According to PET-MAD-S 1.6 (machine-learned potential), neutral antisite platinum on the magnesium sublattice in Ga3Pt4MgSr2 (P-4m2) (40-atom cell, from the pure elements) has an energy of formation of 0.67 eV. According to LDA, a neutral gallium vacancy (next to 2 Ga and 4 Zn) in Ga5Zn3 (R-3m) (32-atom cell, Ga-rich) (remark: doubtful: it includes the strain energy of another functional's geometry) has an energy of formation of 0.20 eV. According to PET-OMat-S (machine-learned potential), neutral antisite tungsten on the hafnium sublattice in W2HfC2 (R-3m) (35-atom cell, from the pure elements) has an energy of formation of 2.42 eV. At the GGA-PBEsol level, a neutral W vacancy (8-fold site) in W2B3 (Imm2) (25-atom cell, B-rich) shows an energy of formation of 2.94 eV. At the r²SCAN level, a neutral nickel vacancy in Al12Ni (Im-3) (52-atom cell, Ni-rich) shows an energy of formation of 2.04 eV. At the HSE level, a neutral helium interstitial in Zn3Cu2Sc3 (P-62m) (24-atom cell, from the pure elements) (remark: doubtful: it includes the strain energy of another functional's geometry) shows an energy of formation of 1.58 eV. According to HSE, a neutral Co vacancy in Ti5Co (P63/mmc) (36-atom cell, Ti-rich) (remark: doubtful: it includes the strain energy of another functional's geometry) has an energy of formation of 1.31 eV. At the GGA-PBEsol level, a neutral hydrogen interstitial in NbZr3C4 (Cmmm) (32-atom cell, from the pure elements) shows an energy of formation of 0.93 eV. At the MACE-MPA-0 (machine-learned potential) level, neutral antisite bismuth on the sulfur sublattice in a sheet of Bi2S2Se (35-atom cell, from the pure elements) shows an energy of formation of 1.08 eV. At the GGA-PBEsol level, a neutral As vacancy (site 1 of 2) in Sn4As3S (Cmmm) (32-atom cell, from the pure elements) (remark: doubtful) shows an energy of formation of 0.72 eV. At the r²SCAN level, a neutral fluorine interstitial in CoLaN3 (C2/m) (30-atom cell, from the pure elements) shows an energy of formation of -4.35 eV. According to r²SCAN, a neutral B interstitial in CoNiInSb (Pmma) (32-atom cell, from the pure elements) (remark: doubtful: it includes the strain energy of another functional's geometry) has an energy of formation of 1.49 eV.